{"compound": "Cr3Rh3S8", "space_group": "P-1", "method": "r2SCAN", "⟨q_Bader⟩(Cr) [e]": 1.35, "⟨q_Bader⟩(Rh) [e]": 0.53, "⟨q_Bader⟩(S) [e]": -0.71}
{"compound": "Pu₄S₈Sr", "space_group": "C2/m, No. 12", "method": "r²SCAN+rVV10", "⟨q_Bader⟩(Sr) [e]": 1.58, "⟨q_Bader⟩(Pu) [e]": 1.91, "⟨q_Bader⟩(S) [e]": -1.15}
{"compound": "F₅InZn", "space_group": "C2/c, No. 15", "method": "r2SCAN", "⟨q_Bader⟩(Zn) [e]": 1.56, "⟨q_Bader⟩(In) [e]": 2.23, "⟨q_Bader⟩(F) [e]": -0.76}
{"compound": "Br₆Cs₂LiTl", "space_group": "Fm3̄m, No. 225", "method": "r²SCAN+rVV10", "⟨q_Bader⟩(Cs) [e]": 0.86, "⟨q_Bader⟩(Li) [e]": 0.91, "⟨q_Bader⟩(Tl) [e]": 1.18, "⟨q_Bader⟩(Br) [e]": -0.64}
{"compound": "FePt₆Ta", "space_group": "P4/mmm, No. 123", "method": "r2SCAN", "⟨q_Bader⟩(Ta) [e]": 1.87, "⟨q_Bader⟩(Fe) [e]": 1.01, "⟨q_Bader⟩(Pt) [e]": -0.48}
{"compound": "C14 Co₂Mg", "method": "r2SCAN", "⟨q_Bader⟩(Mg) [e]": 1.58, "⟨q_Bader⟩(Co) [e]": -0.79}
{"compound": "HgPoRb₂", "space_group": "Fm3̄m, No. 225", "method": "r²SCAN+rVV10", "⟨q_Bader⟩(Rb) [e]": 0.74, "⟨q_Bader⟩(Hg) [e]": -0.22, "⟨q_Bader⟩(Po) [e]": -1.27}
{"compound": "La2Ag2O2TeSe", "space_group": "P4mm", "method": "r2SCAN", "⟨q_Bader⟩(Ag) [e]": 0.21, "⟨q_Bader⟩(La) [e]": 2.04, "⟨q_Bader⟩(O) [e]": -1.35, "⟨q_Bader⟩(Te) [e]": -0.82, "⟨q_Bader⟩(Se) [e]": -0.97}
{"compound": "HfTe₄Ti₂", "space_group": "C2/m, No. 12", "method": "r²SCAN+rVV10", "⟨q_Bader⟩(Hf) [e]": 1.53, "⟨q_Bader⟩(Ti) [e]": 1.32, "⟨q_Bader⟩(Te) [e]": -1.04}
{"compound": "Rb₂S₆Sc₂Ti", "space_group": "C2/m, No. 12", "method": "r²SCAN+rVV10", "⟨q_Bader⟩(Rb) [e]": 0.82, "⟨q_Bader⟩(Sc) [e]": 1.87, "⟨q_Bader⟩(Ti) [e]": 1.93, "⟨q_Bader⟩(S) [e]": -1.22}
{"compound": "MnO₉Ra₃Ta₂", "space_group": "P3̄m1, No. 164", "method": "r²SCAN+U", "⟨q_Bader⟩(Ra) [e]": 1.63, "⟨q_Bader⟩(Mn) [e]": 1.56, "⟨q_Bader⟩(Ta) [e]": 2.94, "⟨q_Bader⟩(O) [e]": -1.37}
{"compound": "Rb₂S₆U₂Zr", "space_group": "C2/m, No. 12", "method": "r²SCAN+rVV10", "⟨q_Bader⟩(Rb) [e]": 0.82, "⟨q_Bader⟩(U) [e]": 1.96, "⟨q_Bader⟩(Zr) [e]": 2.09, "⟨q_Bader⟩(S) [e]": -1.28}
{"compound": "AsSb₂Sn₃", "space_group": "I4/mmm, No. 139", "method": "r²SCAN+rVV10", "⟨q_Bader⟩(Sn) [e]": 0.49, "⟨q_Bader⟩(Sb) [e]": -0.36, "⟨q_Bader⟩(As) [e]": -0.76}
{"compound": "BaLaFe2O6", "space_group": "Fm-3m", "method": "r²SCAN+U", "⟨q_Bader⟩(Ba) [e]": 1.56, "⟨q_Bader⟩(La) [e]": 2.20, "⟨q_Bader⟩(Fe) [e]": 1.94, "⟨q_Bader⟩(O) [e]": -1.27}
{"compound": "Al₆CoRu₅", "space_group": "Immm, No. 71", "method": "r2SCAN", "⟨q_Bader⟩(Co) [e]": -1.12, "⟨q_Bader⟩(Ru) [e]": -2.23, "⟨q_Bader⟩(Al) [e]": 2.05}
{"compound": "CuGe₂Zr₂", "space_group": "C2/m, No. 12", "method": "r2SCAN", "⟨q_Bader⟩(Zr) [e]": 1.38, "⟨q_Bader⟩(Cu) [e]": -0.51, "⟨q_Bader⟩(Ge) [e]": -1.12}
{"compound": "C₆H₄Br₂S", "space_group": "P2₁/c, No. 14", "method": "r²SCAN+rVV10", "⟨q_Bader⟩(C) [e]": -0.10, "⟨q_Bader⟩(H) [e]": 0.09, "⟨q_Bader⟩(S) [e]": 0.28, "⟨q_Bader⟩(Br) [e]": -0.01}
{"compound": "Cr₄V₃W₂", "space_group": "P3̄m1, No. 164", "method": "r2SCAN", "⟨q_Bader⟩(V) [e]": 0.66, "⟨q_Bader⟩(W) [e]": -0.80, "⟨q_Bader⟩(Cr) [e]": -0.09}
{"compound": "Sr3Ag2O5", "space_group": "Immm", "method": "r2SCAN", "⟨q_Bader⟩(Ag) [e]": 0.77, "⟨q_Bader⟩(Sr) [e]": 1.58, "⟨q_Bader⟩(O) [e]": -1.26}
{"compound": "Hf4Co5Zn", "space_group": "P4/mmm", "method": "r2SCAN", "⟨q_Bader⟩(Hf) [e]": 1.39, "⟨q_Bader⟩(Co) [e]": -1.11, "⟨q_Bader⟩(Zn) [e]": -0.03}
{"compound": "K₄Np₃O₁₂Sm", "space_group": "P1̄, No. 2", "method": "r²SCAN+U", "⟨q_Bader⟩(K) [e]": 0.86, "⟨q_Bader⟩(Sm) [e]": 2.23, "⟨q_Bader⟩(Np) [e]": 2.79, "⟨q_Bader⟩(O) [e]": -1.17}
{"compound": "In₂Pt₃Sn", "space_group": "Cmcm, No. 63", "method": "r2SCAN", "⟨q_Bader⟩(Pt) [e]": -0.90, "⟨q_Bader⟩(In) [e]": 0.88, "⟨q_Bader⟩(Sn) [e]": 0.95}
{"compound": "Cd₂Cl₉K₃Sr", "space_group": "P3̄m1, No. 164", "method": "r²SCAN+rVV10", "⟨q_Bader⟩(K) [e]": 0.91, "⟨q_Bader⟩(Sr) [e]": 1.61, "⟨q_Bader⟩(Cd) [e]": 1.24, "⟨q_Bader⟩(Cl) [e]": -0.76}
{"compound": "ordered SnTe₀.₂Se₀.₈", "space_group": "I4, No. 79", "method": "r²SCAN+rVV10", "⟨q_Bader⟩(Sn) [e]": 0.86, "⟨q_Bader⟩(Te) [e]": -0.69, "⟨q_Bader⟩(Se) [e]": -0.90}
{"compound": "MnGe", "space_group": "P63/mmc", "method": "r2SCAN", "⟨q_Bader⟩(Mn) [e]": 0.60, "⟨q_Bader⟩(Ge) [e]": -0.60}
{"compound": "Fe₃MnZr₂", "space_group": "P6₃/mmc, No. 194", "method": "r2SCAN", "⟨q_Bader⟩(Zr) [e]": 1.28, "⟨q_Bader⟩(Mn) [e]": -0.41, "⟨q_Bader⟩(Fe) [e]": -0.71}
{"compound": "Au₇Pd₄Pt", "space_group": "P3̄m1, No. 164", "method": "r2SCAN", "⟨q_Bader⟩(Pd) [e]": 0.04, "⟨q_Bader⟩(Pt) [e]": -0.07, "⟨q_Bader⟩(Au) [e]": -0.02}
{"compound": "CuFe₂Y₅", "space_group": "I4/mcm, No. 140", "method": "r2SCAN", "⟨q_Bader⟩(Y) [e]": 1.24, "⟨q_Bader⟩(Fe) [e]": -1.90, "⟨q_Bader⟩(Cu) [e]": -2.38}
{"compound": "Cu₂PtSc", "space_group": "I4/mmm, No. 139", "method": "r2SCAN", "⟨q_Bader⟩(Sc) [e]": 1.62, "⟨q_Bader⟩(Pt) [e]": -1.28, "⟨q_Bader⟩(Cu) [e]": -0.17}
{"compound": "BiK₂SbYb₂", "space_group": "P4mm, No. 99", "method": "r²SCAN+rVV10", "⟨q_Bader⟩(K) [e]": 0.75, "⟨q_Bader⟩(Yb) [e]": 1.22, "⟨q_Bader⟩(Bi) [e]": -1.95, "⟨q_Bader⟩(Sb) [e]": -2.00}
{"compound": "CuGdRbS₃", "space_group": "Cmcm, No. 63", "method": "r²SCAN+rVV10", "⟨q_Bader⟩(Rb) [e]": 0.83, "⟨q_Bader⟩(Gd) [e]": 1.90, "⟨q_Bader⟩(Cu) [e]": 0.59, "⟨q_Bader⟩(S) [e]": -1.10}
{"compound": "GePd₄Y", "space_group": "Pmma, No. 51", "method": "r2SCAN", "⟨q_Bader⟩(Y) [e]": 1.80, "⟨q_Bader⟩(Pd) [e]": -0.53, "⟨q_Bader⟩(Ge) [e]": 0.30}